DFT results

With rev-vdW-DF2, we obtain for an ordered monolayer of the amine C4H11N (R-NH2 → RNH2*, R = butyl) on pristine Cu(100) (4.51 molecules per nm², 2 per cell) (remark: not checked against measurements) a substrate workfunction (WF) before SAM deposition of 4.81 eV.